[HSE06] NiLiP [Pnma]: calculated band gap Eg = 0.00 eV
[HSE06] SnCa2O4 [Imma]: calculated band gap Eg = 3.74 eV [lab value: SnCa2O4 (Pbam): band gap = 5.05 eV]
[HSE06] La2NiTiS5 [Cmc21]: calculated band gap Eg = 0.69 eV
[HSE06] RuAg3Cl7 [Cm]: calculated band gap Eg = 0.93 eV
[r2SCAN] FrBi(SO4)2 [R-3]: calculated band gap Eg = 5.00 eV
[HSE06] Pb2Cd3Se4O12I2 [P2/c]: calculated band gap Eg = 3.97 eV
[r2SCAN+rVV10] CdBiSe2Br [C2/m]: calculated band gap Eg = 1.66 eV
[r2SCAN+rVV10] C10H12F6O6 [P2_1/c]: calculated band gap Eg = 5.85 eV